First-principles data

## isolated slab with 8 metal-atom layers built from bulk ferroelectric Pca21 HfO<sub>2</sub> in the (001) orientation, polar along c, added OH⁻/H⁺ ion pairs at 1 per 26 Å² cell, anion on the positive face and cation on the negative
r²SCAN+rVV10 results
remark: not checked against measurements; sensitive to the arrangement of H; the k-mesh can miss a band edge
ionisation energy of the positively polarised face: 6.68 eV
ionization potential (IP) of the negative polar face: 6.39 eV
χ (P⁺ surface): 2.70 eV
depth of the conduction band minimum below the vacuum level of the negative polar face: 2.41 eV
calculated band-gap energy (counting any surface states): 3.98 eV

## gas-phase dissociative ionization e⁻ + Zr(SiMe3)Cl3 → ZrCl3 + SiMe3⁺ + 2 e⁻
ωB97M-V//ωB97X-D3(BJ) results
remark: not checked against measurements
E<sub>th</sub> (thermochemical, 0 K): 8.48 eV

## BaMgGe in P4/nmm, tetragonal, r2SCAN-relaxed structure
r²SCAN+SOC results
remark: its Fermi surface is small, so slight doping could change this greatly
v<sub>F</sub> (Fermi-surface average): 4.40 ×10⁵ m/s

## the reaction CH3CCH* → CH2CCH* + H* on Si-terminated IrSi(011) (axes b < a < c)
r²SCAN+rVV10//rev-vdW-DF2 results
remark: not checked against measurements
reaction energy for separately adsorbed reactants and products: 0.23 eV

## initially bare Ir(111), after adsorbing 5.2 Cl per nm², 0.76 nm² cell
r²SCAN+rVV10 results
mean Bader charge before modification of surface Ir bonded to 1 Cl of the added atoms: -0.07 e
mean net atomic charge (Bader) after modification, surface Ir with 1 added Cl neighbours: 0.07 e
mean Ir–Ir back-bond length before modification, for back bonds that stay intact, surface Ir bonded to 1 of the added Cl: 2.699 Å
post-modification average Ir–Ir back-bond distance (unbroken bonds) at surface Ir sites with 1 added Cl: 2.697 Å

## asymmetric 52.2° grain boundary (5 -11 3)/(-5 -9 7) (Σ31) in CsCl-type IrAl
PBEsol+SOC + Landauer transport results
remark: the same calculation in r2SCAN missed its lab check on pure metals' clean boundaries; may depend on the cell's size; a form of nearly equal energy has another resistance; may not be converged
specific resistance: 9.57 fΩ m²
average probability that an electron coming from the (5 -11 3) grain is reflected: 74.7 %
average probability that an electron coming from the (-5 -9 7) grain is reflected: 74.3 %
area-normalized Landauer conductance: 0.07790 ×10¹⁵ S/m²

## β-Si3N4(0001) with 6.0 NH2 and 6.0 NH per nm², gain peak (mostly the N-H stretch of hydrogen-bonded NH2 bonded to two Si) in the infrared difference spectrum (after less before, reacting groups only, field normal to the surface, 20 cm-1 line width) of the step N-H* + MoCl5 → N-MoCl4* + HCl, 1.5 nm² cell
r²SCAN+rVV10 results
remark: such values missed their lab check in r2SCAN+rVV10; the product may have lower forms
ν̃_harm: 3192 1/cm

## alpha-Al<sub>2</sub>O<sub>3</sub>
r²SCAN+rVV10//rev-vdW-DF2 results
remark: not checked against measurements
harmonic ΔG of formation from Al(s) + O<sub>2</sub>(g) at 200 °C and 1 bar O<sub>2</sub>: -3.043 eV per atom
harmonic ΔG of formation from Al(s) + O<sub>2</sub>(g) at 300 °C and 1 bar O<sub>2</sub>: -2.980 eV per atom
harmonic ΔG of formation from Al(s) + O<sub>2</sub>(g) at 400 °C and 1 bar O<sub>2</sub>: -2.916 eV per atom

## unmodified WO<sub>3</sub>(001) in the monoclinic phase, ordered monolayer of the carboxylic acid C3H6O2 (R-COOH → RCOO* + H*, R = ethyl, H* on a surface anion), coverage 1.84 molecules nm⁻², 1 per surface cell
rev-vdW-DF2 results
remark: this kind of calculation missed its lab check; such changes were mostly too negative; protons moved, so the layer isn't quite the equation's product
work function shift relative to the uncoated surface, from the vacuum potential step in the absence of band bending: -1.43 eV

## water-solvated [CrF<sub>2</sub>(H<sub>2</sub>O)<sub>3</sub>] complex, square pyramidal, quintet
B3LYP-D4/C-PCM with 12 explicit outer waters results
average chromium–fluorine bond length: 1.975 Å
average Cr–OH₂ bond length: 2.201 Å
no. of H-bonds donated to outer H₂O: 6
hydrogen-bond number N<sub>HB</sub> (donor: outer waters, acceptor: solute): 5

## gallium zinc oxide (amorphous, 1 Ga per 5 Zn), Ga atom (bonded to 4 O; 3.59 Å from the defect) at an O vacancy holding one H (charge -1; as H on metal; the missing O was bonded to 1 Ga and 3 Zn; nearest metals Zn at 1.4 Å, Zn at 1.9 Å, Zn at 2.0 Å, Ga at 2.3 Å and Zn at 3.3 Å)
r2SCAN meta-GGA results
remark: such values missed their lab check; a learned potential made the glass; it may ionize in a larger cell; metals trap two of the electrons, and in HSE06 such forms are almost never as stable as charge +1
⁷¹Ga quadrupolar coupling constant C_Q: 5.9 MHz
electric-field-gradient (EFG) asymmetry η: 0.34

## the gas-phase reaction Ti(tBu)(NMe2)3 → TiH(NMe2)3 + Me2C=CH2
transition-state theory on ωB97M(2)//PBE0-D3(BJ) results
remark: not checked against measurements
log10 of the high-pressure-limit rate constant in s⁻¹ at 200 °C: -4.1
log10 of the high-pressure-limit rate constant in s⁻¹ at 300 °C: -1.1
log10 of the high-pressure-limit rate constant in s⁻¹ at 400 °C: 1.0

## bare Ta(110), HfCl4 adsorbed, 1.23 nm² cell
optB88-vdW//r²SCAN+rVV10 results
remark: not checked against measurements
E<sub>ads</sub> of the molecule (negative = bound): -2.74 eV

## Si, Be at a substitutional site (BeSi), -2 charge state, 1 × 10²⁰ defects per cm³, excluding phonon scattering by free carriers
HSE06 (partly with r²SCAN force constants) + T-matrix and Boltzmann transport results
remark: the same calculation in r2SCAN missed its lab check on dopants that give free carriers
κ<sub>lat</sub> at 300 K with the defects modeled as pure mass disorder: 150 W m⁻¹ K⁻¹
lattice thermal conductivity at 300 K with defect scattering from force-constant changes only: 142 W m⁻¹ K⁻¹

## clean (-111) face of ZrO<sub>2</sub> in the monoclinic phase, N atom (in C9H24HfN3; bonded to 2 C and Hf) of the adsorbed product of the step Hf(NEtMe)4 → Hf(NEtMe)3* + NEtMe*, surface coverage 0.75 nm⁻²
HSE06 ΔSCF on r²SCAN+rVV10 geometries results
remark: not checked against measurements; the product may have lower forms
N 1s core-electron binding energy (CEBE) relative to that of N with 2 C and one Hf as bonded neighbors in the free TEMAH molecule: 0.04 eV

## amorphous In-Ga-Zn-O (In:Ga:Zn = 4:1:1), O atom (bonded to 1 In and 3 Zn at 1.93 to 2.16 Å), quenched, defect-free, sample ID 1
r²SCAN with semicore states results
remark: such values missed their lab check; a learned potential made the glass
C_Q(¹⁷O): 2.82 MHz

## tetragonal (P42/nmc) ZrO2 with Sr on 3.12% of the cation sites and compensating vacancies on 1.56% of the O sites, clamped to the polar phase's (001) plane at +1% biaxial strain, in its own lowest orientation, one quasi-random Zr31SrO63 cell
DFT-LDA results
remark: not checked against measurements; the tetragonal cell is distorted, and is tetragonal only on average
ε<sub>∞</sub> (mean): 5.41

## Mo(110)-(2×1) with 0.5 ML of O in threefold hollow sites, O atom (bonded to C) of intact adsorbed CO, surface coverage 0.89 nm⁻²
RPBE ΔSCF on r²SCAN+rVV10 geometries results
remark: not checked against measurements
chemical shift of the oxygen 1s binding energy relative to oxygen bonded to carbon in CO vapour, corrected by adding the work function of the adsorbate-free surface: -6.31 eV

## gaseous CrH⁺, quintet, cation of: chromium monohydride
ωB97X-D3(BJ) results
Cr Hirshfeld charge: 1.08 e
H Hirshfeld charge: -0.08 e
Hirshfeld spin on Cr: 4.11
Hirshfeld spin on H: -0.11

## 4H-SiC in P63mc, interstitial Ag, net spin 1 μB at charge 0 and 0 μB at charge -1, in a metastable form at charge 0
r2SCAN meta-GGA results
remark: one charge is never the lowest (negative U); this method missed its lab check
trap level E<sub>t</sub> − E<sub>v</sub> (0/-): 1.72 eV
trap depth E<sub>c</sub> − E<sub>t</sub> (0/-): 0.88 eV

## low-density a-InGaZnO<sub>4</sub> (ρ = 5.24 g/cm³), In atom (neighbours O at 2.08, 2.10, 2.21, 2.23, 2.29 and 2.63 Å; nearest metal Zn at 2.89 Å), quenched, defect-free, sample ID 1
LAK ΔSCF on r²SCAN geometries results
remark: not checked against measurements; a learned potential made the glass
ΔBE(In 3d) relative to the In mean in the defect-free film: 0.48 eV

## gaseous InCl2(CO), name: carbonyldichloroindium
ωB97M-V//ωB97X-D3(BJ) results
remark: not checked against measurements
adiabatic IP: 7.61 eV

## Hf(CH<sub>3</sub>NCH<sub>2</sub>)(N(CH<sub>3</sub>)<sub>2</sub>)3 adsorbate on the Hf/N-terminated HfN(100) slab
rev-vdW-DF2 results
remark: this method missed its lab check; the program warned about an electronic state
E<sub>form</sub> using solid Hf and CH<sub>4</sub>, NH<sub>3</sub> and H<sub>2</sub> gases as references: 2.24 eV

## Si<sub>32</sub>P<sub>4</sub>O<sub>74</sub> supercell representing PSG with Si/P = 8, reaction P-O + HF → P-F + H-O of one molecule with one P-O bond, in the product state for a representative 1.56 Å P–O bond, attacked P coordinated by 4 O, leaving O by 1 P and 1 Si at 143° to the bond
r²SCAN+rVV10 results
remark: the glass is a bond-switching model
Bader atomic charge Q of the attacked phosphorus centre: 3.79 e
net atomic charge of the leaving O from Bader analysis: -1.46 e
Bader charge on the F atom of the molecule: -0.81 e
transferred-H Bader charge: 0.65 e

## alpha-quartz SiO2 in P3221, interstitial Fe, charge +2, spin 2, about C1 symmetry, nucleus: O with 2 Si at 1.64 to 1.66 Å, 2.46 Å from the atom with the most spin
PBEsol on HSE06 geometries results
¹⁷O isotropic hyperfine coupling constant: -6.43 MHz
anisotropic ¹⁷O hyperfine coupling constant b (A∥ = a + 2b): -1.94 MHz
nuclear quadrupole coupling constant of ¹⁷O: -4.55 MHz
local spin population from Voronoi analysis: 0.037 electrons

## elementary step SiH<sub>3</sub>Br* + * → SiH<sub>2</sub>Br* + H* on NbSi<sub>2</sub>(10-12) with Si termination
r²SCAN+rVV10//rev-vdW-DF2 results
remark: not checked against measurements
reaction energy for separately adsorbed reactants and products: -0.64 eV

## ZrO<sub>2</sub> (polar orthorhombic Pca2₁) doped with Mg on 3.12% of the cation sublattice and charge-balanced by vacancies on 1.56% of O sites, (001) thin film under +1% epitaxial strain, equal biaxial, one Zr<sub>31</sub>MgO<sub>63</sub> SQS supercell, single-domain, Cartesian 1 along the longest lattice vector of the polar cell, 3 along +P with fluorite as the zero of polarization
r²SCAN+rVV10 results
remark: not checked against measurements
clamped-film piezoelectric coefficient d<sub>33</sub>,f along the film normal: -5.05 pm/V

## CH<sub>3</sub>OH* on ScSi(010) (Sc/Si termination, cell with c < a < b)
r²SCAN+rVV10//rev-vdW-DF2 results
remark: the same calculation in rev-vdW-DF2 missed its lab check on binding energies; the program warned about an electronic state
harmonic Gibbs free energy of adsorption at 10 Pa and 200 °C: 0.14 eV
harmonic Gibbs free energy of adsorption at 10 Pa and 300 °C: 0.37 eV
harmonic Gibbs free energy of adsorption at 10 Pa and 400 °C: 0.60 eV

## isolated neutral Se–Sb diatomic system, lowest-energy state found, with respect to the isolated atoms
scalar-relativistic ωB97M-V results
remark: not checked against measurements
potential energy of interaction with the atoms 0.3 Å apart: 10317.6 eV
potential energy of interaction with the atoms 0.35 Å apart: 7000.2 eV
potential energy of interaction with the atoms 0.4 Å apart: 4940.8 eV
potential energy of interaction with the atoms 0.45 Å apart: 3476.5 eV
potential energy of interaction with the atoms 0.5 Å apart: 2512.3 eV
potential energy of interaction with the atoms 0.6 Å apart: 1421.5 eV

## clean Ru(0001) surface, band of the in-plane vibration of H bonded to three Ru (2 modes per cell) at the reacting site before the step Br* + H* → HBr (earlier: HBr dissociates at a bond to H), 1.0 nm² supercell
rev-vdW-DF2 results
remark: such values missed their lab check in r2SCAN+rVV10
harmonic vibrational frequency (intensity-weighted average): 766 1/cm

## amorphous In-Ga-Zn oxide (In:Ga:Zn = 1:3:6), Zn atom (neighbours O at 1.87, 1.96 and 1.98 Å; nearest metal Ga at 3.02 Å; 1.94 Å from the defect) with the most spin in its sphere at an O vacancy (charge +1; the missing O was bonded to 1 In, 2 Ga and 1 Zn; nearest metals Ga at 1.7 Å, Zn at 1.9 Å, In at 2.5 Å, Ga at 2.7 Å and Ga at 3.0 Å)
HSE06 on r²SCAN geometries results
remark: a learned potential made the glass; it may ionize in a larger cell; this form is never the stable one in HSE06
site-projected s spin magnetisation (PAW sphere): 0.053 electrons
α minus β p-electron population in the atom's PAW sphere: 0.041 electrons
atomic d spin population ρ<sub>d</sub> within the PAW radius: 0.004 electrons

## TiCl<sub>4</sub> adsorbed on the clean Cu<sub>2</sub>O(111) surface, undissociated, 0.81 molecules/nm²
r²SCAN+rVV10 results
remark: distant slab atoms move, so it may depend on the cell's size; the surface is metastable, as it has a lower form
length of the shortest adsorbate-to-surface Cl-Cu bond: 2.17 Å
length of the shortest adsorbate-to-surface Ti-O bond: 1.90 Å
largest Δr(Ti–Cl) upon adsorption: 0.218 Å